compound & case & method & remark & result \\
\hline
Si(111) with every top Si atom bearing a single H & etch step (*Si)Si(OH)3 + H2O(g) → *SiH + Si(OH)4(g) (H2O breaking the last Si-Si back bond), lateral cell area of 1.15 nm² & RPBE//r2SCAN+rVV10 & not checked against measurements; the reference surface relaxed to a lower form & E_ads before reaction (negative = bound) -0.19 eV; reaction energy ΔE = E(separated products) − E(separated reactants) -1.04 eV; energy of the adsorbed product state with respect to the separated reactants -0.89 eV; ΔE_des of the gaseous product -0.15 eV \\
amorphous SiO2 with a surface OH concentration of 4.1 × 10¹⁴ cm⁻² & etch step (*O)SiF3 + MeOH(g) → *OH + SiF3(OCH3)(g) (MeOH breaking the last Si-O back bond; once the site has reacted with 2 HF), initial coordination shell of the reacting Si: 3 F at 1.56, 1.57 and 1.57 Å plus 1 O at 1.60 Å, scissile bond 1.60 Å, supercell area 1.45 nm² & HSE06-D3(BJ)//r2SCAN+rVV10 with a CCSD(T) cluster correction & not checked against measurements; one patch of a glass that a learned potential made; one site of one small amorphous model; the surface is metastable, as it has a lower form & adsorption energy E_ads before reaction (negative = exothermic) -0.65 eV; reaction energy ΔE_r (free reactants → free products) 0.34 eV; energy change on forming the adsorbed products from the separated reactants -0.31 eV \\
H-precovered 4H-SiC(0001) surface with bilayer steps, bare only where the reaction needs open sites & reaction N2(g) → N2* (addition to dangling bonds; one N atom bonds to each site) at an atom of a step's edge and a top atom bonded to it (bare C and bare Si), 2.62 nm² slab cell & RPBE//r2SCAN+rVV10 & not checked against measurements & E_ads before reaction (negative = bound) 0.12 eV; energy of reaction, from isolated reactants to product 1.31 eV \\
hydroxylated monoclinic HfO2(001) surface with a bridging OH density of 7.6 nm⁻² & reaction O-Hf(NMe2)3* + H2O → O-Hf(NMe2)2(OH)* + HNMe2 (co-reactant's ligand exchange; following O-H* + Hf(NMe2)4 → O-Hf(NMe2)3* + HNMe2; the grafted Hf is bonded to two O and one OH of the surface), 1.06 nm² slab cell & r2SCAN+rVV10 & not checked against measurements & E_ads before reaction (negative = bound) -1.05 eV; net reaction energy including product desorption, from separated reactants to separated products -0.38 eV; reaction energy ΔE, separated reactants → separated products, at the most favorable site found -1.00 eV; pre-desorption reaction energy, from separated reactants to adsorbed products -1.20 eV; energy of desorption of the gaseous product 0.82 eV \\
β-Si3N4(0001) surface with 6.0 NH2/nm² and 6.0 NH/nm² & reaction N-H* + Si(nPr)(OMe)3 → N-Si(nPr)(OMe)2* + MeOH (first ligand exchange), 1.50 nm² slab cell & ωB97M-V//r2SCAN+rVV10 & not checked against measurements & E_ads before reaction (negative = bound) -0.81 eV; net reaction energy including product desorption, from separated reactants to separated products -0.11 eV; reaction energy ΔE, separated reactants → separated products, at the most favorable site found -0.19 eV; pre-desorption reaction energy, from separated reactants to adsorbed products -0.57 eV; energy of desorption of the gaseous product 0.47 eV \\
otherwise hydrogen-terminated Si(001) 2x1 surface & reaction Si2H6(g) → Si2H5* + H* (dissociative adsorption; Si2H5 goes to the Ge atom and H to the Si atom) at the two atoms of one dimer (bare Si and bare Ge), 2.36 nm² slab cell & ωB97M-V//r2SCAN+rVV10 with a CCSD(T) cluster correction & not checked against measurements & E_ads before reaction (negative = bound) -0.54 eV; energy of reaction, from isolated reactants to product -2.43 eV \\
Cl-terminated Ge(001)-(2×1) & reaction P(SiH3)3(g) + Cl* → P(SiH3)2* + SiH3Cl(g) (exchange with a surface group; the two bonds swap partners) at a surface Ge atom, 2.56 nm² slab cell & RPBE//r2SCAN+rVV10 & not checked against measurements & E_ads before reaction (negative = bound) 0.74 eV; net reaction energy including product desorption, from separated reactants to separated products 0.47 eV; pre-desorption reaction energy, from separated reactants to adsorbed products 1.53 eV; energy of desorption of the gaseous product -1.06 eV \\
a-Al2O3 surface, OH coverage 7.2 nm⁻² & reaction O-H* + SiMe3(NMe2) → O-SiMe3* + HNMe2 (first ligand exchange), 1.11 nm² slab cell & HSE06-D3(BJ)//r2SCAN+rVV10 & not checked against measurements; one patch of a glass that a learned potential made & E_ads before reaction (negative = bound) -1.14 eV; net reaction energy including product desorption, from separated reactants to separated products -1.11 eV; reaction energy ΔE, separated reactants → separated products, at the most favorable site found -1.18 eV; pre-desorption reaction energy, from separated reactants to adsorbed products -1.76 eV; energy of desorption of the gaseous product 0.65 eV \\
fluorinated (-111)-oriented slab of monoclinic ZrO2 with 18.0 × 10¹⁴ fluorine atoms per cm² & ligand transfer F* + AlCl(CH3)2 → CH3* + AlFCl(CH3), which hands CH3 to a top Zr atom (originally bonded to 5 F and 3 O), lateral cell area of 1.33 nm² & r2SCAN+rVV10 & not checked against measurements; the starting site has a lower form; the surface is metastable, as it has a lower form & E_ads before reaction (negative = bound) -1.45 eV; reaction energy ΔE = E(separated products) − E(separated reactants) 0.37 eV; energy of the adsorbed product state with respect to the separated reactants -1.18 eV; ΔE_des of the gaseous product 1.55 eV \\